{"compound": "orthorhombic SrAu2In4", "space_group": "Cmmm, orthorhombic", "method": "DFT (r2SCAN)", "absorptive part of the interband relative permittivity at 0.5 eV": 54, "absorptive part of the interband relative permittivity at 0.75 eV": 52, "absorptive part of the interband relative permittivity at 1 eV": 57, "absorptive part of the interband relative permittivity at 1.25 eV": 55, "absorptive part of the interband relative permittivity at 1.5 eV": 39, "absorptive part of the interband relative permittivity at 2 eV": 23}
{"compound": "YAgInSn", "space_group": "Pmmm", "method": "DFT (r2SCAN)", "absorptive part of the interband relative permittivity at 3 eV": 10, "absorptive part of the interband relative permittivity at 5 eV": 6.8}
{"compound": "orthorhombic Tm3Cu4Sn4", "space_group": "Immm, orthorhombic", "method": "DFT (r2SCAN)", "absorptive part of the interband relative permittivity at 0.5 eV": 34, "absorptive part of the interband relative permittivity at 0.75 eV": 23, "absorptive part of the interband relative permittivity at 1 eV": 18, "absorptive part of the interband relative permittivity at 1.25 eV": 16, "absorptive part of the interband relative permittivity at 1.5 eV": 23, "absorptive part of the interband relative permittivity at 2 eV": 17}
{"compound": "orthorhombic CuPtSbS2", "space_group": "Cmc21, orthorhombic", "method": "DFT (r2SCAN)", "absorptive part of the interband relative permittivity at 3 eV": 12, "absorptive part of the interband relative permittivity at 5 eV": 7.9}
{"compound": "orthorhombic LaGa4Al", "space_group": "Cmcm, orthorhombic", "method": "DFT (r2SCAN)", "absorptive part of the interband relative permittivity at 0.5 eV": 134, "absorptive part of the interband relative permittivity at 0.75 eV": 81, "absorptive part of the interband relative permittivity at 1 eV": 65, "absorptive part of the interband relative permittivity at 1.25 eV": 52, "absorptive part of the interband relative permittivity at 1.5 eV": 41, "absorptive part of the interband relative permittivity at 2 eV": 24}
{"compound": "orthorhombic Au2SnSb", "space_group": "Pmmm, orthorhombic", "method": "DFT (r2SCAN)", "absorptive part of the interband relative permittivity at 3 eV": 6.1, "absorptive part of the interband relative permittivity at 5 eV": 2.9}
{"compound": "orthorhombic La5RuIn2", "space_group": "Pbam, orthorhombic", "method": "DFT (r2SCAN)", "absorptive part of the interband relative permittivity at 3 eV": 12, "absorptive part of the interband relative permittivity at 5 eV": 5.9}
{"compound": "orthorhombic CaBi2TaO8", "space_group": "Cmmm, orthorhombic", "method": "DFT (r2SCAN)", "absorptive part of the interband relative permittivity at 0.5 eV": 1.3, "absorptive part of the interband relative permittivity at 0.75 eV": 1.2, "absorptive part of the interband relative permittivity at 1 eV": 1.4, "absorptive part of the interband relative permittivity at 1.25 eV": 0.69, "absorptive part of the interband relative permittivity at 1.5 eV": 0.21, "absorptive part of the interband relative permittivity at 2 eV": 0.52}
{"compound": "monoclinic Mg3Au2Zn4", "space_group": "C2/m, monoclinic", "method": "DFT (r2SCAN)", "absorptive part of the interband relative permittivity at 3 eV": 9.4, "absorptive part of the interband relative permittivity at 5 eV": 2.6}
{"compound": "tetragonal Ca4GeSb", "space_group": "P4/mmm, tetragonal", "method": "DFT (r2SCAN)", "absorptive part of the interband relative permittivity at 0.5 eV": 0.29, "absorptive part of the interband relative permittivity at 0.75 eV": 0.03, "absorptive part of the interband relative permittivity at 1 eV": 0.09, "absorptive part of the interband relative permittivity at 1.25 eV": 1.2, "absorptive part of the interband relative permittivity at 1.5 eV": 3.2, "absorptive part of the interband relative permittivity at 2 eV": 3.7}
{"compound": "monoclinic Rh2RuIrSe8", "space_group": "P2/m, monoclinic", "method": "DFT (r2SCAN)", "absorptive part of the interband relative permittivity at 3 eV": 19, "absorptive part of the interband relative permittivity at 5 eV": 8.6}
{"compound": "Zr2InAl2", "space_group": "P4/mbm", "method": "DFT (r2SCAN)", "absorptive part of the interband relative permittivity at 0.5 eV": 51, "absorptive part of the interband relative permittivity at 0.75 eV": 31, "absorptive part of the interband relative permittivity at 1 eV": 26, "absorptive part of the interband relative permittivity at 1.25 eV": 28, "absorptive part of the interband relative permittivity at 1.5 eV": 23, "absorptive part of the interband relative permittivity at 2 eV": 19}
{"compound": "orthorhombic NbMo", "space_group": "Cmmm, orthorhombic", "method": "DFT (r2SCAN)", "absorptive part of the interband relative permittivity at 3 eV": 18, "absorptive part of the interband relative permittivity at 5 eV": 20}
{"compound": "CaY3Pt2", "space_group": "Pmc21", "method": "DFT (r2SCAN)", "absorptive part of the interband relative permittivity at 3 eV": 6.1, "absorptive part of the interband relative permittivity at 5 eV": 9.6}
{"compound": "YNi4Ge", "space_group": "Cmmm", "method": "DFT (r2SCAN)", "absorptive part of the interband relative permittivity at 0.5 eV": 100, "absorptive part of the interband relative permittivity at 0.75 eV": 62, "absorptive part of the interband relative permittivity at 1 eV": 43, "absorptive part of the interband relative permittivity at 1.25 eV": 31, "absorptive part of the interband relative permittivity at 1.5 eV": 22, "absorptive part of the interband relative permittivity at 2 eV": 17}
{"compound": "orthorhombic ErPt3Al5", "space_group": "Pnma, orthorhombic", "method": "DFT (r2SCAN)", "absorptive part of the interband relative permittivity at 0.5 eV": 81, "absorptive part of the interband relative permittivity at 0.75 eV": 58, "absorptive part of the interband relative permittivity at 1 eV": 45, "absorptive part of the interband relative permittivity at 1.25 eV": 34, "absorptive part of the interband relative permittivity at 1.5 eV": 25, "absorptive part of the interband relative permittivity at 2 eV": 14}